DFT (r2SCAN) gives Ba4Hf3O12Ti (Amm2) a largest squared electromechanical coupling factor for thickness-shear vibration of 2.2 %, a largest thin-film piezoelectric coefficient e31,f of 0.46 C m⁻² and a maximum harvesting FOM (e31,f)²/(ε_0ε_r) of 0.75 GPa. DFT (r2SCAN) predicts that Ba2O2SeTeZn2 (P3m1) has a largest squared electromechanical coupling factor for thickness-shear vibration of 2.7 %, a largest thin-film piezoelectric coefficient e31,f of 0.24 C m⁻² and a maximum harvesting FOM (e31,f)²/(ε_0ε_r) of 0.55 GPa. DFT (r2SCAN) predicts that NbO5Ta (Cc) has a largest squared electromechanical coupling factor for thickness-shear vibration of 37.1 %, a largest thin-film piezoelectric coefficient e31,f of 4.90 C m⁻² and a maximum harvesting FOM (e31,f)²/(ε_0ε_r) of 85.1 GPa. DFT (r2SCAN) predicts that defect chalcopyrite CdAl2S4 (I-4) has a largest squared electromechanical coupling factor for thickness-shear vibration of 3.3 %, a largest thin-film piezoelectric coefficient e31,f of 0.27 C m⁻² and a maximum harvesting FOM (e31,f)²/(ε_0ε_r) of 1.1 GPa.